Task: estimate the r²SCAN+rVV10 result for tetragonal Ga$_{4}$BiSb$_{2}$Te (space group I$\bar{4}$2m).
Answer: reflectance (450 nm) 43 %, reflectance (550 nm) 38 %, reflectance (633 nm) 34 % and reflectance (650 nm) 34 %